First-principles data

r²SCAN gives tetragonal Sc3CoIn2 in P4/mmm (+2.4% biaxial (110) strain at constant perpendicular cell length) a mean density of states in a window of roughly ±0.2 eV centred on EF of 0.357 states/eV per atom, a spin polarisation of the electronic states near the Fermi level of 7.33 %, a maximum spin magnetic moment on a single atom of 1.623 μ_B and a mean in-plane stress (negative in compression) of 4.123 GPa.

r²SCAN gives orthorhombic YCuIn3 in Fmm2 a calculated bandgap energy of 0.00 eV.

r²SCAN predicts that tetragonal BaAg2Sn2 in I4/mmm (biaxial ε∥ = +0.75%, (100) plane) has a mean density of states in a window of roughly ±0.2 eV centred on EF of 0.361 states/eV per atom, an E_strained − E_unstrained of 1.066 meV atom⁻¹ and a mean in-plane stress (negative in compression) of 0.822 GPa.

optB86b-vdW predicts that orthorhombic Ni2PtAl3 in Cmmm (in the Ni2CuAl3 lattice) has a mean density of states in a window of roughly ±0.2 eV centred on EF of 0.356 states/eV per atom.

In experiments on TiS2 (P-3m1), the band gap is 0.2 eV (approximate, degenerate semiconductor). HSE06 gives cubic TiS2 a calculated bandgap energy of 0.25 eV.

r²SCAN gives RuRh2Pt in P4/mmm a formation energy per atom of -0.04 eV per atom.

M06-2X predicts that tetragonal CuAuGa2S4 in I-4 has a calculated direct gap Eg,dir of 4.696 eV.

rVV10 gives trigonal ordered Hf0.2Ti0.8S0.8Se1.2 in P3m1 (uniaxial ε_[1-100] = -3.6%, ε⊥ = 0) (remark: without LO-TO splitting) a highest phonon wavenumber at q = 0 (without LO–TO splitting) of 355 cm^-1.

GGA-PBEsol predicts that tetragonal K3In2Cl5 in I4/mmm has a directionally averaged hole effective mass (harmonic mean) of 0.442 m₀, a VRH shear modulus G of 8.31 GPa, a modulus of elasticity (Hill average) of 21.95 GPa, an elastic modulus C11 of 31.01 GPa and an elastic modulus C12 of 21.81 GPa.

SevenNet-l3i5 (machine-learned potential) predicts that rhombohedral Cd2InN in R-3m has a VRH shear modulus G of 14.69 GPa, a modulus of elasticity (Hill average) of 40.53 GPa, an elastic modulus C11 of 80.71 GPa, an elastic modulus C12 of 47.83 GPa, an elastic modulus C13 of 42.93 GPa and an elastic modulus C33 of 76.98 GPa.

HSE06 predicts that rhombohedral ordered LaAl0.5Ga0.5O3 in R-3 has a mean atomic volume of 11.3 Å³ per atom.

rVV10 gives monoclinic ordered In0.5Ga0.5I3 in C2 a lowest optical-branch frequency at the BZ center (negative for an imaginary mode) of 37.69 cm^-1.

GGA-PBEsol predicts that monoclinic ordered CuBS1.5Se0.5 in C2 (+2% biaxial (001) strain at constant perpendicular cell length) has an E_strained − E_unstrained of 9.676 meV atom⁻¹ and a mean in-plane stress (negative in compression) of 5.153 GPa.

PET-OMat-S (machine-learned potential) predicts that monoclinic Ag3CuIn2 in Pm (sheared by +0.75% between the [001] and [010] axes) has an E_strained − E_unstrained of 0.082 meV atom⁻¹ and a shear stress component of 0.159 GPa.

GFN1-xTB (tight binding) gives monoclinic ordered Si0.5Ge0.25Sn0.25 in Cm (uniaxially strained by -1.5% along [010]) a mean atomic volume of 24.2 Å³ per atom.

rev-vdW-DF2 predicts that orthorhombic Hf2ZrAl3 in Cmmm (in the Hf2ZrIn3 lattice) has a mean density of states in a window of roughly ±0.2 eV centred on EF of 0.768 states/eV per atom.

r2SCAN+D3(BJ)-ATM predicts that monoclinic TeSe3O8 in C2 (remark: doubtful: it includes the strain energy of another functional's geometry) has an E_mix (ref. TeO2 and SeO2, both P41212) of -12.59 meV atom⁻¹.

As measured, SnS2 (P-3m1) has a band gap of 2.1 eV (n-type). HSE06+D3(BJ) predicts that 2H-SnS2 in P-3m1 (uniaxial ε_[11-20] = +1.6%, ε⊥ = 0) has a calculated bandgap energy of 2.20 eV.

PET-OMat-S (machine-learned potential) predicts that trigonal Zr2S in P-3m1 has a mean atomic volume of 20.3 Å³ per atom.

HISS predicts that monoclinic La2Zn3Al in Cm (in the Y2Zn3Al lattice) has a mean density of states in a window of roughly ±0.2 eV centred on EF of 0.537 states/eV per atom.

GGA-PBEsol gives orthorhombic HfTaWMo in Pmmm a mean atomic volume of 17.0 Å³ per atom.

MACE-MPA-0 (machine-learned potential) predicts that tetragonal BaRuN in P4_2/mmc has a mean atomic volume of 21.1 Å³ per atom.

optB88-vdW predicts that tetragonal TaNi in P4/mmm has a formation energy per atom of -0.17 eV per atom.

TM predicts that RbCdIrBr5Cl in P1 has a formation energy per atom of -0.99 eV per atom.